Calculated properties

Compound & Symmetry & Case & Functional & Remark & Result \\
\hline
an antiparallel bilayer of CdI2-type ZnCl2 on PtS2 in AbC BaC stacking & - & sites lettered from the bottom, anions in capitals, strained to a common lattice & HSE06-D3(BJ) on r2SCAN+rVV10 geometries & not checked against measurements; sensitive to the layer spacing, which this method didn't relax & energy relative to AbC AcB stacking 2.15 meV per unit cell \\
CH$_{3}$OH* → CH$_{2}$OH* + H* on Rh(100) & - & - & r2SCAN+rVV10//rev-vdW-DF2 & not checked against measurements & reaction energy (each species adsorbed separately) -0.34 eV \\
CrF$_{3}$(01$\bar{1}$2) slab at its fivefold-coordinated site & - & reaction Cr(hfac)2* + F* + Hhfac(g) → Cr(hfac)3* + HF(g) at a top Cr atom (originally bonded to 5 F), 1.27 nm² cell & RPBE//r2SCAN+rVV10 & not checked against measurements; a state may be metastable; crowded by its periodic images; its electronic state is in doubt & reaction energy of the ligand's uptake 2.19 eV \\
amorphous In-Ga oxide (In:Ga = 2:1) & - & Ga atom (bonded to 4 O at 1.81 to 1.88 Å), defect-free, quenched sample 7 & r2SCAN with semicore states & such values missed their lab check; a learned potential made the glass & quadrupole coupling C_Q of ⁷¹Ga 14.7 MHz \\
amorphous In-Ga-Zn oxide (In:Ga:Zn = 3:2:1) & - & Zn atom (bonded to 4 O and 1 H; to 5 O without the defect; 1.89 Å from the defect) at an O vacancy holding one H (charge +1; as H on metal; the missing O was bonded to 1 Ga and 3 Zn; nearest metals Ga at 1.8 Å, Zn at 2.1 Å, Zn at 2.4 Å, Zn at 2.5 Å and In at 3.2 Å) & DFT (r2SCAN) & such values missed their lab check; a learned potential made the glass & quadrupole coupling C_Q of ⁶⁷Zn 25.6 MHz; field-gradient asymmetry η 0.33 \\
C & Fd-3m & interstitial C, charge -2, Cs symmetry, atom: the defect's C, with 4 C as neighbours & DFT (r2SCAN) & the structure may be metastable in r2SCAN & single-atom (Einstein) wavenumber (stiffest axis, with all other atoms held) 1381 cm-1; single-atom (Einstein) wavenumber (middle axis, with all other atoms held) 1186 cm-1; single-atom (Einstein) wavenumber (softest axis, with all other atoms held) 948 cm-1 \\
amorphous Ga-Zn-O with Ga:Zn = 1:2 & - & Zn atom (bonded to 5 O at 1.96 to 2.42 Å), defect-free, quenched sample 7 & r2SCAN with semicore states & such values missed their lab check; a learned potential made the glass & quadrupole coupling C_Q of ⁶⁷Zn -14.4 MHz \\
[Mg(C$_{5}$H$_{7}$O$_{2}$)(OH)(H$_{2}$O)$_{3}$](aq) & - & octahedral, singlet, ligand bound by 2 carbonyl O; ligand, in any protonation state: acetylacetonate & ωB97M-V/SMD//B3LYP-D4 with 12 explicit outer waters & - & total intrinsic atomic orbital charge on the outer waters -0.13 e \\
amorphous-phase Ta$_{60}$N$_{15}$O$_{25}$ & - & melt-quenched & DFT (PBEsol) & a learned potential made the glass & typical distance from N to the nearest N 2.94 Å; typical distance from N to the nearest O 2.74 Å; typical distance from N to the nearest Ta 2.05 Å; typical distance from O to the nearest O 2.60 Å; typical distance from O to the nearest Ta 2.02 Å; typical distance from Ta to the nearest Ta 2.77 Å \\
α-Ga2O3 (R-3c) with H on 4.17% of the O sites (2.6×10²¹ cm⁻³) & - & periodic array of neutral dopants, at the undoped r2SCAN lattice, no spin-orbit coupling & LAK on r2SCAN geometries & not checked against measurements; its carriers are neither clearly free nor bound & shift of the valence band edge on doping (aligned at the host's cores) -0.073 eV; spectral weight kept by the valence band edge 86 %; share of the valence band edge on H 0.2 %; shift of the conduction band edge on doping (aligned at the host's cores) 0.306 eV; spectral weight kept by the conduction band edge 90 %; share of the conduction band edge on H 2.6 % \\
a-SiO$_{2}$ with a surface fluorine concentration of 4.1 at./nm² & - & etch step (*O)3SiF + CF2(g) → (*O)2SiF-CF2-*O (CF2 inserting into the Si-O back bond), at a site with one Si that starts bonded to F at 1.56, O at 1.61, O at 1.62 and O at 1.64 Å, whose 1.62 Å bond breaks, 1.45 nm² cell & HSE06-D3(BJ)//r2SCAN+rVV10 & r2SCAN+rVV10 missed its lab check on barriers; one patch of a glass that a learned potential made; one site of one small amorphous model; the surface is metastable, as it has a lower form & activation barrier (from the adsorbed state) 0.68 eV; transition-state energy (relative to the separated reactants) 0.43 eV; reverse barrier 1.83 eV; overall barrier (largest rise from any state to a later one) 0.68 eV \\
cubic BN & - & $\mathrm{Ti_{B}}$, charge -1, spin 1, about Td symmetry, nucleus: N with 4 B at 1.56 to 1.59 Å, 3.0 Å from the atom with the most spin, mean of 12 alike & r2SCAN on HSE06 geometries & - & net spin on the atom (in its Voronoi cell) 0.004 electrons \\
Ga_i in amorphous Ta$_{50}$N$_{32}$O$_{18}$ & - & relaxed from the largest voids, mean over sites & DFT (r2SCAN) & not checked against measurements; a learned potential made the glass & solution energy (against bulk Ga) 0.72 eV \\
β-Si$_{3}$N$_{4}$(0001) with NH$_{2}$ and NH coverages of 6.0 and 6.0 nm⁻² & - & band of the antisymmetric Si-N stretch of NH bonded to two Si (the lower in wavenumber of 2 such; one mode per cell) at the reacting site after the step N-H* + Si(nPr)Cl3 → N-Si(nPr)Cl2* + HCl, 1.5 nm² cell & r2SCAN+rVV10 & the product may have lower forms; less sure, as it couples to atoms that were held & share of the named motion in the band 77 % \\
HI on F-precovered Ru(0001) (11.8 F/nm²) & - & 1.02 nm² cell & r2SCAN+rVV10//rev-vdW-DF2 & the same calculation in rev-vdW-DF2 missed its lab check on clean surfaces; an adsorbed state may be short-lived & change in adsorption energy from the clean surface (positive if weaker) 0.19 eV \\
wurtzite AlN & P63mc & Y on Al's site next to interstitial H, charge 0, spin 1/2, about Cs symmetry, nucleus: Al with 4 N at 1.88 to 1.89 Å, 3.9 Å from the atom with the most spin, mean of 2 alike & DD-PBE0 on HSE06 geometries & this charge is never the stable one & quadrupole coupling eQVzz/h of ²⁷Al 1.61 MHz; net spin on the atom (in its Voronoi cell) 0.014 electrons \\
Si$_{0.5}$Ge$_{0.5}$(100)(2×1) surface with one chlorine atom bonded to each end of every dimer & - & surface Si atom (bonded to Si and 3 Ge, and to N of the adsorbate; 2.8 Å below the adsorbate-free surface's top heavy atom) beside intact adsorbed NH3, coverage 0.82 per nm² & HSE06 ΔSCF on r2SCAN+rVV10 geometries & one random arrangement of the alloy & core-level Si 2p3/2 binding energy (from the vacuum level of the adsorbate-free surface, calibrated to one measured line) 106.04 eV; core-level Si 2p3/2 binding-energy shift (relative to the substrate's own line) 0.61 eV \\
HfZrO4 & Pc & W on Hf's site next to interstitial H, net spin 1 μB at charge +2 and 2 μB at charge +1, in a metastable form at charge +1 & hybrid DFT (HSE06) & the pair isn't bound at some charges; such barriers missed their lab check, and real ones can be far lower & classical capture barrier from the configuration-coordinate curves (electron capture at charge +2) 0.56 eV; Marcus capture barrier (electron capture at charge +2) 0.51 eV \\
Y single atom on defective free-standing 1H-MoTe$_{2}$ monolayer with one missing Mo atom & - & - & RPBE on r2SCAN+rVV10 geometries & not checked against measurements; a trap on the path costs more to leave; leaving the opening costs more & barrier to pass through the sheet from where it lands 0.55 eV \\
clean aluminum (111) surface & - & ordered monolayer of the phosphonic acid C8H19O3P (R-PO(OH)2 → RPO3* + H2, R = octyl) & optB88-vdW on rev-vdW-DF2 geometries & not checked against measurements; a thicker slab binds a little more weakly; a small difference, which magnifies errors; at one density or more, the molecules pull a cation off the surface, and may etch it & reaction energy per added molecule (on going from 4.15 to 4.84 per nm², negative if favourable) -10.8 eV \\
H-terminated Si(111) with one H per top-layer Si atom & - & etch step (*Si)3Si(OH) + OH(g) → Si-O-Si, with the radical bridging the two atoms whose bond has parted (OH• breaking the Si-Si back bond), 1.15 nm² cell & RPBE//r2SCAN+rVV10 & not checked against measurements; its electronic state is in doubt & reaction energy (from the separated reactants to the product) -1.34 eV \\
gaseous Si(OH)2(OEt)2 & - & name: diethoxydihydroxysilane & binary-encounter-Bethe (BEB) theory on G0W0 levels//ωB97X-D3(BJ) & not checked against measurements & total electron-impact ionization cross section at 12 eV 0.221 Å²; total electron-impact ionization cross section at 15 eV 1.84 Å²; total electron-impact ionization cross section at 20 eV 6.20 Å²; total electron-impact ionization cross section at 30 eV 13.2 Å²; total electron-impact ionization cross section at 50 eV 19.5 Å²; total electron-impact ionization cross section at 70 eV 21.3 Å² \\
clean (10$\bar{1}$0) facet of GaN & - & ordered monolayer of the phosphonic acid C12H24F3O3P (R-PO(OH)2 → RPO3H* + H*, R = 12,12,12-trifluorododecyl, H* on a surface anion), 4.06 molecules per nm², 2 per cell & r2SCAN+rVV10 on rev-vdW-DF2 geometries & this kind of calculation missed its lab check; such changes were mostly too negative; protons moved, so the layer isn't quite the equation's product & change in work function on coating (the step in the vacuum level, with no band bending) 2.20 eV \\
perovskite SrZrO3 with 1 Bi for Sr and 1 Na for Sr in 8 formula units & - & lowest arrangement found, stress-free, space group P1, pseudocubic axes a ≤ b ≤ c, single domain at 0 K and fixed strain & DFT (PBEsol) & the same calculation in r2SCAN+rVV10 missed its lab check; functionals give different space groups; the cell is polar, so this may be a frozen ferroelectric's response & mean static permittivity 51.4; static permittivity along a 48.1; static permittivity along b 49.0; static permittivity along c 57.0 \\